| formula | space group | system | method | remark | substitution energy [eV] |
|---|---|---|---|---|---|
| tetragonal SrTiO3 | I4/mcm | Ge substituting for Ti, 1 in 8 | HSE06 | doubtful: it includes the strain energy of another functional's geometry | 4.79 |
| MgMnP | P4/nmm | Sn on the Mg site, 1 in 8 | HSE06 | doubtful | 2.06 |
| Sr2CuZn7 | C222 | Ni substituting for Zn (site 4 of 5), 1 in 21 | vdW-DF-cx | doubtful: it includes the strain energy of another functional's geometry | 0.24 |
| W2MoTe6 | P-6m2 | Nb on the Mo site, 1 in 4 | r2SCAN+rVV10 | - | -0.55 |